DFT results

TaPd2Ni (P4/mmm) | PBEsol (remark: without LO-TO splitting) | highest zone-center phonon frequency: 225 cm⁻¹
SrHOI (P63mc), (0001)-plane biaxial strain: -3% | PBEsol (remark: without LO-TO splitting) | highest zone-center phonon frequency: 3548 cm⁻¹
CrC (Fm-3m), +1.6% biaxial strain in the (110) plane, other dimensions held | SOGGA (remark: without LO-TO splitting) | highest zone-center phonon frequency: 493 cm⁻¹
Sc2InYN4 (C2/m) | r2SCAN (remark: without LO-TO splitting) | highest zone-center phonon frequency: 609 cm⁻¹
CuHg2GaSe4 (I-4) | AM05 (remark: without LO-TO splitting) | highest zone-center phonon frequency: 239 cm⁻¹
V3In (Pm-3n), under 6 GPa | SG4 (remark: without LO-TO splitting) | highest zone-center phonon frequency: 265 cm⁻¹
BeAl2SiN4 (I-42m) | r2SCAN (remark: without LO-TO splitting) | highest zone-center phonon frequency: 821 cm⁻¹
Ag5InSb (P4/mmm) | PET-OMat-S (machine-learned potential) (remark: without LO-TO splitting) | highest zone-center phonon frequency: 134 cm⁻¹